First-principles data

[r²SCAN] Sc4CoPd2Ag [R-3m]: dNN(Sc–Co) = 2.73 angstrom, dNN(Sc–Pd) = 2.76 angstrom, dNN(Sc–Ag) = 2.90 angstrom
[r²SCAN] tetragonal La2Ag4Zn3In [P-4m2, #115]: width of the hyperbolic frequency range = 0.00 eV, mean imaginary part of the interband dielectric function from 800 to 2500 nm = 35
[r2SCAN+rVV10] triclinic C14H24N2O16S2 [P-1, #2]: distance to the convex hull = 138 meV/atom, cohesive energy per atom = 4.57 eV per atom, mass density = 1.73 g/cm3
[r²SCAN] YCu4Ga8 [I4/mmm]: unscreened plasma energy of the conduction electrons = 5.49 eV, lowest unscreened intraband plasma energy over electric-field directions = 5.43 eV, lowest volume plasmon energy Ep = 14.74 eV, LSPR quality factor −ε′/ε″ (λ = 633 nm) = 0.45, solar energy absorption of an opaque layer = 27 %, visible light transmittance of a 10 nm film = 11 %
[HSE] CaB2C2 [I4/mcm]: calculated minimum direct band gap = 1.67 eV, calculated SOC-corrected band gap = 1.00 eV
[r²SCAN] Sr2HfRuO6 [Fm-3m]: volume-specific absorption cross-section σ_abs/V of a small sphere in H₂O (400–700 nm) = 1.2 μm²/μm³, volume-specific absorption cross-section σ_abs/V of a small sphere in H₂O (700–1350 nm) = 4.1 μm²/μm³
[r2SCAN shifted to the HSE06 gap] trigonal TlGeRuO6 [P312, #149]: calculated absorption onset relative to the band gap = 0.16 eV, threshold energy for direct absorption of 10 per micrometer = 2.45 eV, direct-transition absorption coefficient α(589 nm) = 0.00 per μm, maximum theoretical PV efficiency for a 0.5-micrometer-thick absorber (direct absorption only) = 16.1 %
[r²SCAN] orthorhombic LaIr5P2 [Immm, #71]: La-site Vzz = 8.85 ×10²¹ V/m², (Vxx − Vyy)/Vzz at the La site = 0.08, absolute value of the nuclear quadrupole coupling constant of lanthanum = 44.1 MHz, highest nuclear quadrupole resonance frequency of lanthanum = 9.44 MHz, P-site Vzz = 6.35 ×10²¹ V/m², (Vxx − Vyy)/Vzz at the P site = 0.04
[r²SCAN] orthorhombic TmWC2 [Pnma, #62]: colour parameter L* = 75, color coordinate a* = 0.00, CIELAB b* = 4, C* (CIELAB color) = 4
[r2SCAN shifted to the HSE06 gap] AgTi4(PO4)6 [P-1]: n (λ = 589 nm, E at 14° to a) = 1.62, refractive index n for 589 nm light polarised at 21° to the c axis = 1.71, n(589 nm) at 32° from the b axis = 1.85
[r2SCAN+U shifted to the HSE06 gap] trigonal KCoRhF6 [P312, #149]: threshold energy for direct absorption of 1 per micrometer = 4.35 eV, calculated absorption onset relative to the band gap = 0.09 eV, threshold energy for direct absorption of 10 per micrometer = 5.88 eV, direct-transition absorption coefficient α(589 nm) = 0.00 per μm, maximum theoretical PV efficiency for a 0.5-micrometer-thick absorber (direct absorption only) = 0.0 %
[r²SCAN] tetragonal CuBe2GaSe4 [I-42m, #121]: electron density-of-states effective mass = 0.49 m₀, effective conduction band density of states (300 K) = 8.6e+18 cm⁻³, spacing of the two lowest CBs = 0.32 eV, valence-band hole effective mass = 0.71 m₀, valence-band density-of-states effective mass = 1.7 m₀, NV (300 K) = 5.4e+19 cm⁻³